First-principles data

crystal  system  functional  remark  polarization P from ionic displacements and formal charges [μC/cm²]
BaTiO3 (perovskite, 8 f.u. cell, 4 Zr in place of Ti)  single SQS, fully relaxed, space group Cc, pseudocubic a ≤ b ≤ c  r2SCAN+rVV10  not checked against measurements; the cell is polar, so this may be a frozen ferroelectric's response; includes local shifts around the defects  11.7
In/P co-substituted anatase TiO2 with 1 In and 1 P on the Ti sublattice per 8 f.u.  most stable of the configurations considered, cell and ions relaxed without stress, Cm (No. 8), a ≤ b along the ideal anatase axes  r2SCAN+rVV10  not checked against measurements; the cell is polar, so this may be a frozen ferroelectric's response; includes local shifts around the defects  14.0
Mg-substituted rutile TiO2 (8-f.u. supercell, 1 Mg_Ti, 1 oxygen vacancy)  +2% biaxially strained (110) film, most favorable arrangement found, P1 structure, a ≤ b in the ideal rutile setting  GGA-PBEsol  not checked against measurements; for one orientation of the dopants; the cell is polar, so this may be a frozen ferroelectric's response; undoped rutile TiO2 comes out much too soft; includes local shifts around the defects  14.1
rutile TiO2 with 1 La for Ti and 1 Ta for Ti in 8 formula units  lowest arrangement found, stress-free, space group P1, the ideal rutile cell's axes a ≤ b  GGA-PBEsol  not checked against measurements; the rutile cell is partly reconstructed; the cell is polar, so this may be a frozen ferroelectric's response; undoped rutile TiO2 comes out much too soft; includes local shifts around the defects  22.7
rutile TiO2 with 1 Ti replaced by Al and 1 O by F in a supercell of 8 formula units  (110) film with in-plane lattice fixed to RuO2, most favorable arrangement found, space group Cm, No. 8, a ≤ b in the ideal rutile frame  r2SCAN+rVV10  not checked against measurements; the cell is polar, so this may be a frozen ferroelectric's response; undoped rutile TiO2 comes out much too soft; includes local shifts around the defects  24.4
Al-substituted rutile TiO2 (8-f.u. supercell, 2 Al_Ti, 1 oxygen vacancy)  (110) film with in-plane lattice fixed to IrO2, most favorable arrangement found, space group Cm, No. 8, a ≤ b in the ideal rutile frame  GGA-PBEsol  not checked against measurements; the cell is polar, so this may be a frozen ferroelectric's response; undoped rutile TiO2 comes out much too soft; includes local shifts around the defects  24.0
Ce-substituted anatase TiO2 (1 Ce on Ti sites per 16 formula units)  stress-free, space group C2, the ideal anatase cell's axes a ≤ b  GGA-PBEsol  not checked against measurements; the cell is polar, so this may be a frozen ferroelectric's response; includes local shifts around the defects  1.3
anatase-phase TiO2 with 1 Ti replaced by Y and 1 O replaced by Cl in a cell of 8 formula units  lowest-energy config. found, stress σ = 0, s.g. P1, ideal anatase axes a ≤ b  GGA-PBEsol  not checked against measurements; functionals give different space groups; the cell is polar, so this may be a frozen ferroelectric's response; includes local shifts around the defects  6.6